Calculated properties

According to rev-vdW-DF2, the band of the rock of CH3 bonded to Si (the highest in wavenumber of 3 such; 2 modes per cell) at the reacting site after the step O-H* + SiMe3(OEt) → O-SiMe2(OEt)* + CH4 on α-cristobalite SiO2(101) with a single-silanol density of 4.9 nm⁻² (computational cell 1.6 nm² in area) (remark: such values missed their lab check in r2SCAN+rVV10; the product may have lower forms) has an intensity-weighted mean harmonic frequency of 819 cm^-1.